Re3Al [Cmcm], Ga substituting for Al, 1 in 6 / LAK (remark: doubtful: it includes the strain energy of another functional's geometry) / substitutional energy: 0.40 eV
ordered SnS1.75Se0.25 [R3m, No. 160], P on the S site (site 2 of 3), 1 in 14 / PW91 (remark: doubtful: it includes the strain energy of another functional's geometry) / substitutional energy: 2.01 eV